DFT results

| Formula | Symmetry | Case | Method | Remark | Result |
|---|---|---|---|---|---|
| TiCrRu5Ir | Amm2 | pressure: 8 GPa | r2SCAN meta-GGA | - | density of states within about 0.2 eV of the Fermi energy 0.954 states/eV per atom |
| PtAl4Si | P4/mmm | - | HSE12s | - | density of states within about 0.2 eV of the Fermi energy 0.211 states/eV per atom; VRH shear modulus G 62.25 GPa; Young's modulus E in the Hill approximation 158.0 GPa; elastic stiffness constant C11 194.9 GPa; elastic stiffness constant C12 74.48 GPa; elastic stiffness constant C13 80.85 GPa |
| MgNi2Zn3 | P6/mmm | on the lattice of MgPd2Zn3 | r2SCAN+rVV10 | - | density of states within about 0.2 eV of the Fermi energy 0.431 states/eV per atom; largest on-site spin moment 0.000 μ_B |
| In2SbTe | P4/mmm | - | MS2 | - | density of states within about 0.2 eV of the Fermi energy 0.362 states/eV per atom; Fermi velocity averaged over the Fermi surface 9.563 10⁵ m/s |
| NiCo2Pt | P4/mmm | - | mBEEF | - | density of states within about 0.2 eV of the Fermi energy 0.698 states/eV per atom; Fermi velocity averaged over the Fermi surface 3.825 10⁵ m/s; spin polarisation near the Fermi level -62.84 %; largest on-site spin moment 2.086 μ_B |
| Nb5VSn2 | P-4m2 | - | r2SCAN+SOC | - | density of states within about 0.2 eV of the Fermi energy 1.438 states/eV per atom |
| ordered Ba0.5Sr0.5NiSi | P4mm | - | DFT (PBEsol) | - | density of states within about 0.2 eV of the Fermi energy 0.672 states/eV per atom; VRH shear modulus G 18.51 GPa; Young's modulus E in the Hill approximation 45.03 GPa; elastic stiffness constant C11 91.55 GPa; elastic stiffness constant C12 0.64 GPa; elastic stiffness constant C13 14.46 GPa |
| Y5B | R-3m | - | r2SCAN meta-GGA | - | density of states within about 0.2 eV of the Fermi energy 1.499 states/eV per atom; elastic stiffness constant C11 42.41 GPa; elastic stiffness constant C12 52.54 GPa; elastic stiffness constant C13 21.92 GPa; elastic stiffness constant C33 78.29 GPa; elastic stiffness constant C44 14.68 GPa |
| VGe | P213 | in the unit cell of RuGe | optB88-vdW | - | density of states within about 0.2 eV of the Fermi energy 0.615 states/eV per atom |
| Pd2PtSn | P4/mmm | -1.5% (001) biaxial strain | HSE06 hybrid DFT | doubtful: the average over energy may be far from the value at the Fermi level itself, and can even change the other way | density of states within about 0.2 eV of the Fermi energy 0.201 states/eV per atom |
| Ti3S3Se2Te | R3 | - | r2SCAN meta-GGA | - | density of states within about 0.2 eV of the Fermi energy 0.258 states/eV per atom |
| SnWSSe3 | P3m1 | - | r2SCAN+rVV10 | - | density of states within about 0.2 eV of the Fermi energy 0.101 states/eV per atom |
| Ga5PBi3Sb | Imm2 | - | LAK | - | density of states within about 0.2 eV of the Fermi energy 0.038 states/eV per atom |
| hexagonal PtSn | - | +0.8% (11-20) biaxial strain | HSE06 hybrid DFT | - | density of states within about 0.2 eV of the Fermi energy 0.302 states/eV per atom; Fermi velocity averaged over the Fermi surface 12.47 10⁵ m/s; energy relative to the unstrained structure 1.466 meV/atom; avg. in-plane stress (+ = tension) 1.400 GPa |
| zirconium diphosphide | P6/mmm | - | WC+SOC | - | density of states within about 0.2 eV of the Fermi energy 0.586 states/eV per atom; Fermi velocity averaged over the Fermi surface 7.089 10⁵ m/s |
| Co3PdMn4 | Im-3m | on the lattice of Co3NiMn4 | DFT (PBEsol) | - | density of states within about 0.2 eV of the Fermi energy 0.806 states/eV per atom; spin polarisation near the Fermi level 59.73 %; largest on-site spin moment 2.985 μ_B |
| TaMoIr2 | I-4m2 | in the unit cell of TaFeIr2 | WC | - | density of states within about 0.2 eV of the Fermi energy 0.816 states/eV per atom; Fermi velocity averaged over the Fermi surface 4.219 10⁵ m/s |
| LaYAuGe | Amm2 | - | DFT (PBEsol) | - | density of states within about 0.2 eV of the Fermi energy 0.720 states/eV per atom; Fermi velocity averaged over the Fermi surface 2.736 10⁵ m/s; VRH shear modulus G 32.32 GPa; Young's modulus E in the Hill approximation 84.83 GPa; direction-averaged ωp 2.658 eV; product of resistivity and electron mean free path, averaged over directions 23.16 10⁻¹⁶ Ω m² |
| Ti3B4 | Immm | - | DFT (PBEsol) | - | density of states within about 0.2 eV of the Fermi energy 0.349 states/eV per atom |
| Ge4Si3C | Pm | -1.2% (100) biaxial strain | SG4 | - | density of states within about 0.2 eV of the Fermi energy 0.177 states/eV per atom; energy relative to the unstrained structure 3.106 meV/atom; avg. in-plane stress (+ = tension) -2.156 GPa |
| Sc4As3S | Cmmm | -1% (001) biaxial strain | MS-PBEl | - | density of states within about 0.2 eV of the Fermi energy 0.221 states/eV per atom |
| ordered Ge0.5Si0.5HfSb | P-4m2 | - | optB86b-vdW | - | density of states within about 0.2 eV of the Fermi energy 0.338 states/eV per atom |
| Ca2YS3 | P-3m1 | - | optB88-vdW | - | density of states within about 0.2 eV of the Fermi energy 0.227 states/eV per atom |
| HfCd | P4/nmm | - | r2SCAN+SOC | - | density of states within about 0.2 eV of the Fermi energy 0.493 states/eV per atom |
| GaB2 | P6/mmm | in the unit cell of AlB2 | DFT (PBEsol) | - | density of states within about 0.2 eV of the Fermi energy 0.137 states/eV per atom |
| Hf2NbSb | P4/mmm | - | DFT (PBEsol) | - | density of states within about 0.2 eV of the Fermi energy 0.622 states/eV per atom; Fermi velocity averaged over the Fermi surface 4.311 10⁵ m/s |
| ScAu4 | I4/m | under uniaxial strain of +2.4% in the [110] direction | HSE06 hybrid DFT | - | density of states within about 0.2 eV of the Fermi energy 0.231 states/eV per atom; energy relative to the unstrained structure 3.601 meV/atom; uniaxial stress (tension positive) 2.641 GPa |
| CsCdBi | P4/nmm | - | HSE06 hybrid DFT | - | density of states within about 0.2 eV of the Fermi energy 0.071 states/eV per atom |
| Mn2B2Si | Cmmm | -1.6% (001) biaxial strain | DFT-LDA | - | density of states within about 0.2 eV of the Fermi energy 0.542 states/eV per atom |
| AgLa2Y | P4mm | - | HSE06 hybrid DFT | - | density of states within about 0.2 eV of the Fermi energy 1.069 states/eV per atom; Fermi velocity averaged over the Fermi surface 3.405 10⁵ m/s |
| NbCr2C2 | R-3m | - | DFT (PBEsol) | - | density of states within about 0.2 eV of the Fermi energy 0.907 states/eV per atom |
| Hf2VPt | P4/mmm | - | DFT-LDA | - | density of states within about 0.2 eV of the Fermi energy 0.932 states/eV per atom; Fermi velocity averaged over the Fermi surface 3.676 10⁵ m/s |